DFT results

crystal & space group & case & lab value & functional & remark & valence band maximum below the vacuum level [eV] \\
\hline
α-Sn & No. 227 & (311)-oriented surface, 10.0 Å film, hydrogen-capped & - & PBEsol+D3(BJ) & - & 4.8 \\
ZrSiC$_2$ & No. 160 & (11-20)-oriented surface, 8.2 Å film & - & HSE & - & 4.0 \\
Al2GaP2As & P3m1 & (11-20) surface, 7.8 Å film & - & GGA-PBEsol & - & 5.5 \\
In$_3$P$_2$Sb & No. 119 & (100)-oriented surface, 6.5 Å film & - & HSE & - & 5.0 \\
CdZn$_4$Se$_5$ & No. 119 & (100)-oriented surface, 8.2 Å film & - & GGA-PBE & - & 5.7 \\
Si$_2$CGe & No. 156 & (11-20)-oriented surface, 6.8 Å film & - & GGA-PBEsol & - & 4.5 \\
AgTlSe$_2$ & No. 160 & (11-20)-oriented surface, 8.7 Å film & - & PBEsol+D3(BJ) & - & 5.2 \\
SC16 GaAs & - & (001)-oriented surface, 3.5 Å film & GaAs (F-43m): ionisation energy 5.58 eV ((001) face, c(4x4) reconstruction, work function plus Fermi level position 0.73 eV) & DFT-LDA & - & 5.5 \\
Sn$_2$S$_3$Se & No. 8 & two-dimensional crystal, 3 layers & - & DFT-LDA & doubtful & 6.1 \\
wurtzite InN & No. 186 & (11-20)-oriented surface, 7.1 Å film & - & GGA-PBEsol & - & 5.4 \\
MgZnSe$_2$ & No. 156 & (11-20)-oriented surface, 10.4 Å film & - & revPBE+D3 & - & 5.9 \\
GeS & - & sheet & - & GGA-PBEsol & - & 5.0 \\
GeSiO4 & Cmmm & (100) surface, 15.2 Å film & - & HSE06@PBE & - & 9.4 \\
TlGaSe$_2$ & No. 140 & (100)-oriented surface, 3.9 Å film & - & r²SCAN & - & 5.7 \\
Hf2Zr2S5Se3 & - & sheet & - & HSE & - & 6.4 \\
B2AsSb & P3m1 & (11-20) surface, 7.1 Å film & - & GGA-PBE & - & 5.0 \\